DFT results

With HSE06 + one-dimensional multiphonon theory, we obtain for a Ca$_\text{Hf}$-F$_\text{i}$ pair in m-HfO$_{2}$ (net spin 1 μB at charge -2 and 0 μB at charge -3, in a metastable form at charge -2) (remark: one charge is never the lowest (negative U); the host also self-traps holes; from an extrapolated curve; near or past the s-wave limit, so it only shows fast capture; such values missed their lab check badly, and real capture can be far faster) a direct non-radiative multiphonon capture cross-section for holes at 300 K, defect initially in charge state -3 of 2.3e-13 cm², a direct non-radiative multiphonon capture cross-section for holes at 150 K, defect initially in charge state -3 of 4e-13 cm², a direct non-radiative multiphonon capture cross-section for holes at 450 K, defect initially in charge state -3 of 1.7e-13 cm², a hole capture coefficient C$_{p}$ at 300 K by direct multiphonon capture, initial charge state -3 of 1.5e-06 cm³/s and a thermal activation energy of σ$_{p}$ near 300 K, hole capture by the defect in charge state -3 of -0.02 eV.
With DD-r2SCAN + one-dimensional multiphonon theory with HSE06 coupling, we obtain for the point defect Ca$_\text{Sn}$ in rutile SnO$_{2}$ (No. 136) (net spin 1 μB at charge -1 and 0 μB at charge -2) (remark: the carrier changes its orbital on the way; from an extrapolated curve; near or past the s-wave limit, so it only shows fast capture; such values missed their lab check badly, and real capture can be far faster) a direct non-radiative multiphonon capture cross-section for holes at 300 K, defect initially in charge state -2 of 3.1e-13 cm².
With r2SCAN + one-dimensional multiphonon theory with HSE06 coupling, we obtain for the point defect N$_\text{O}$ in monoclinic ZrO$_{2}$ (on the O site with 3 Zr neighbours at a mean 2.09 Å, net spin 1 μB at charge +4 and 0 μB at charge +3, in a metastable form at charge +4) (remark: it has rearranged away from the named sites; one charge is never the lowest (negative U); the spin is unsure; other routes probably dominate; such values missed their lab check badly, and real capture can be far faster) a σ$_{n}$ (direct multiphonon, 300 K, q = +4) of 4.7e-24 cm².
Calculations on the point defect Au$_\text{Hf}$ in ordered Hf$_{0.5}$Zr$_{0.5}$O$_{2}$ (No. 7) (net spin 0 μB at charge +1 and 1 μB at charge 0) with HSE06 + one-dimensional multiphonon theory (remark: the host also self-traps holes; near or past the s-wave limit, so it only shows fast capture; such values missed their lab check badly, and real capture can be far faster) yield a direct non-radiative multiphonon capture cross-section for holes at 300 K, defect initially in charge state 0 of 4.5e-14 cm², a direct non-radiative multiphonon capture cross-section for holes at 150 K, defect initially in charge state 0 of 7.2e-14 cm², a direct non-radiative multiphonon capture cross-section for holes at 450 K, defect initially in charge state 0 of 3.2e-14 cm², a hole capture coefficient C$_{p}$ at 300 K by direct multiphonon capture, initial charge state 0 of 3.3e-07 cm³/s and a thermal activation energy of σ$_{p}$ near 300 K, hole capture by the defect in charge state 0 of -0.02 eV.
Calculations on a vacancy of Zn next to interstitial H in wurtzite ZnO (P63mc) (net spin 2 μB at charge +1 and 1 μB at charge 0) with HISS + one-dimensional multiphonon theory with HSE06 coupling (remark: such values missed their lab check badly, and real capture can be far faster) yield a direct non-radiative multiphonon capture cross-section for holes at 300 K, defect initially in charge state 0 of 1.1e-14 cm².
With DD-r2SCAN + one-dimensional multiphonon theory with HSE06 coupling, we obtain for a Hf$_\text{In}$-F$_\text{i}$ pair in indium gallium zinc oxide (InGaZnO$_{4}$) (No. 10) (with its cations ordered, on the In site with 6 O neighbours at a mean 2.19 Å, net spin 1 μB at charge +1 and 0 μB at charge 0, in a metastable form at charge 0) (remark: from an extrapolated curve; other routes probably dominate; such values missed their lab check badly, and real capture can be far faster) a direct non-radiative multiphonon capture cross-section for holes at 300 K, defect initially in charge state 0 of 1.3e-17 cm².
With HSE06 + one-dimensional multiphonon theory, we obtain for the point defect Si$_\text{Y}$ in cubic Y$_{2}$O$_{3}$ (on the Y site with 6 O neighbours at a mean 2.28 Å, net spin 0 μB at charge +1 and 1 μB at charge 0) (remark: one charge is never the lowest (negative U); the carrier changes its orbital on the way; from an extrapolated curve; near or past the s-wave limit, so it only shows fast capture; depends on where the coupling is taken; such values missed their lab check badly, and real capture can be far faster) a σ$_{n}$ (direct multiphonon, 300 K, q = +1) of 4.5e-13 cm², a σ$_{n}$ (direct multiphonon, 150 K, q = +1) of 8.4e-13 cm², a σ$_{n}$ (direct multiphonon, 450 K, q = +1) of 3.1e-13 cm², a C$_{n}$ (300 K, direct multiphonon capture, defect charge q = +1 before capture) of 7.3e-06 cm³/s and a local Arrhenius activation energy of the electron-capture cross-section σ$_{n}$ at about 300 K, trap charge +1 before capture of -0.02 eV.
Calculations on a Mg$_\text{Ga}$-Va$_\text{Ga}$ pair in gallium nitride (GaN) (net spin 3 μB at charge -1 and 2 μB at charge -2) with HSE06 + one-dimensional multiphonon theory (remark: the spin is unsure; the pair isn't bound at some charges; the carrier moves to other atoms on the way, and a lower barrier may exist; other routes probably dominate; such values missed their lab check badly, and real capture can be far faster) yield a direct non-radiative multiphonon capture cross-section for holes at 300 K, defect initially in charge state -2 of 3.8e-21 cm², a direct non-radiative multiphonon capture cross-section for holes at 150 K, defect initially in charge state -2 of 3.2e-21 cm², a direct non-radiative multiphonon capture cross-section for holes at 450 K, defect initially in charge state -2 of 8.4e-21 cm², a hole capture coefficient C$_{p}$ at 300 K by direct multiphonon capture, initial charge state -2 of 3.8e-14 cm³/s and a thermal activation energy of σ$_{p}$ near 300 K, hole capture by the defect in charge state -2 of 0.03 eV.
Calculations on the point defect Cr$_\text{Mg}$ in magnesium oxide (MgO) (net spin 3 μB at charge +1 and 4 μB at charge 0) with DD-r2SCAN + one-dimensional multiphonon theory with HSE06 coupling (remark: from an extrapolated curve; such values missed their lab check badly, and real capture can be far faster) yield a σ$_{n}$ (direct multiphonon, 300 K, q = +1) of 1.5e-16 cm².
With HISS + one-dimensional multiphonon theory with HSE06 coupling, we obtain for the point defect Mo$_\text{Ti}$ in rutile (TiO$_{2}$) (net spin 1 μB at charge +1 and 2 μB at charge 0) (remark: depends on the cell's size; the host also self-traps holes; depends on where the coupling is taken; such values missed their lab check badly, and real capture can be far faster) a direct non-radiative multiphonon capture cross-section for holes at 300 K, defect initially in charge state 0 of 2e-23 cm².
With HISS + one-dimensional multiphonon theory with HSE06 coupling, we obtain for the point defect Be$_\text{B}$ in h-BN (No. 194) (net spin 1 μB at charge 0 and 0 μB at charge -1) (remark: from an extrapolated curve; near or past the s-wave limit, so it only shows fast capture; such values missed their lab check badly, and real capture can be far faster) a direct non-radiative multiphonon capture cross-section for holes at 300 K, defect initially in charge state -1 of 2.5e-13 cm².
Calculations on a Ge$_\text{Si}$-Va$_\text{C}$ pair in 4H-SiC (on the hexagonal site of Si and the quasi-cubic site of C, net spin 0 μB at charge 0 and 1 μB at charge -1, in a metastable form at charge -1) with DD-r2SCAN + one-dimensional multiphonon theory with HSE06 coupling (remark: from an extrapolated curve; such values missed their lab check badly, and real capture can be far faster) yield a σ$_{n}$ (direct multiphonon, 300 K, q = 0) of 2.2e-16 cm².